DFT results

r²SCAN+rVV10 run on FePt₃Ni₂ (P1̄), C2/m ordered phase finished: density of electronic states g(E) within roughly 0.4 eV on either side of the Fermi level = 0.823 states/eV per atom, electron spin polarization in an energy window around EF = -56.91 %, max. atomic spin moment ms = 3.324 μB
MS-B86bl run on Zr₅MnSb₃ (P6₃/mcm), spin-polarized, FM finished: density of electronic states g(E) within roughly 0.4 eV on either side of the Fermi level = 0.744 states/eV per atom, electron spin polarization in an energy window around EF = -14.86 %, max. atomic spin moment ms = 2.887 μB
SOGGA run on spinel ZnTi₂O₄, +2% isotropic strain within the (111) plane finished: density of electronic states g(E) within roughly 0.4 eV on either side of the Fermi level = 0.575 states/eV per atom
r2SCAN meta-GGA run on Ag₄TeSe₂ (P1) finished: density of electronic states g(E) within roughly 0.4 eV on either side of the Fermi level = 0.109 states/eV per atom
DFT (PBEsol) run on OsP (Pnma) finished: density of electronic states g(E) within roughly 0.4 eV on either side of the Fermi level = 0.644 states/eV per atom
DFT (PBEsol) run on In₅CuSe₆S₂ (R3m) finished: density of electronic states g(E) within roughly 0.4 eV on either side of the Fermi level = 0.260 states/eV per atom
DFT (PBEsol) run on Cs₄CrGeBr₁₂ (R3̄m), under uniaxial strain of +3% in the [0001] direction, other dimensions fixed finished: density of electronic states g(E) within roughly 0.4 eV on either side of the Fermi level = 0.792 states/eV per atom, electron spin polarization in an energy window around EF = 29.11 %, max. atomic spin moment ms = 2.162 μB, strain energy per atom = 1.759 meV/atom, uniaxial stress (+ tensile, − compressive) = 0.533 GPa
DFT-LDA run on VMo₂TaS₈ (P3m1) finished: density of electronic states g(E) within roughly 0.4 eV on either side of the Fermi level = 0.350 states/eV per atom, electron spin polarization in an energy window around EF = -3.37 %, max. atomic spin moment ms = 0.449 μB
DFT-LDA run on C7Si5 (Pm) finished: density of electronic states g(E) within roughly 0.4 eV on either side of the Fermi level = 0.153 states/eV per atom
DFT (PBEsol) run on Ru₆Cd₅P (Immm), at 20 GPa finished: density of electronic states g(E) within roughly 0.4 eV on either side of the Fermi level = 1.028 states/eV per atom, max. atomic spin moment ms = 0.000 μB
r2SCAN meta-GGA run on Sc₅Ge₃ (P6₃/mcm), +1.6% [11̄00] uniaxial strain finished: density of electronic states g(E) within roughly 0.4 eV on either side of the Fermi level = 0.591 states/eV per atom, strain energy per atom = 3.017 meV/atom, uniaxial stress (+ tensile, − compressive) = 2.958 GPa
vdW-DF3-opt1 run on TiNb₃Co₇Cu (R3m), -4.5% [112̄0] uniaxial strain finished: density of electronic states g(E) within roughly 0.4 eV on either side of the Fermi level = 1.395 states/eV per atom
r2SCAN meta-GGA run on Y₃Fe₃Sn (Cmcm) finished: density of electronic states g(E) within roughly 0.4 eV on either side of the Fermi level = 0.898 states/eV per atom, electron spin polarization in an energy window around EF = -34.87 %, max. atomic spin moment ms = 2.665 μB
r2SCAN meta-GGA run on Fe2Se3 (R-3), no spin finished: density of electronic states g(E) within roughly 0.4 eV on either side of the Fermi level = 0.969 states/eV per atom
optB88-vdW run on La₄Zn₃ (R3̄) finished: density of electronic states g(E) within roughly 0.4 eV on either side of the Fermi level = 1.149 states/eV per atom
DFT (PBEsol) run on VCrB₂ (P1̄) finished: density of electronic states g(E) within roughly 0.4 eV on either side of the Fermi level = 0.525 states/eV per atom, configurational energy (C2/m ordering taken as zero) = -5.304 meV/atom